DFT results

We ran DFT-PBEsol on monoclinic TaWMo$_2$N$_2$ (P2$_1$/m) (uniaxial [100] strain of +3%, laterally clamped) (remark: doubtful) and found that its energy relative to the unstrained cell is 17.23 meV/atom.

We ran DFT (r2SCAN) on orthorhombic Nb$_3$MoRu$_4$ (Pmmm) and found that its calculated band gap is 0.00 eV.

When ZrCo6Ge3Si3 (P-6m2) (-0.8% uniaxial strain along [1-100]) is calculated with DFT (LDA), the volume is 11.9 Å³ per atom.

When Mo7Rh3 (P3m1) (on the lattice of Ru7Rh3) is calculated with DFT-PBEsol, the density of states within about 0.2 eV of the Fermi level is 1.042 states/eV per atom.

We ran DFT-PBE on LaTiAsO6 (P312) and found that its static permittivity is 23.9.

When δ′-NbN (P6$_3$/mmc) is calculated with DFT (LDA), the density of states within about 0.2 eV of the Fermi level is 0.201 states/eV per atom and the mean Fermi velocity is 4.809 10⁵ m/s.

We ran PBE+U on monoclinic Ba$_2$Mg$_2$MnF$_{10}$ (C2/m) and found that its largest spin moment on one atom is 4.670 μB.

We ran DFT-PBE on FeCoPdNi (Pmmm) and found that its mean Fermi velocity is 3.425 10⁵ m/s, its spin polarisation near the Fermi level is -59.95 % and its largest spin moment on one atom is 2.924 μB.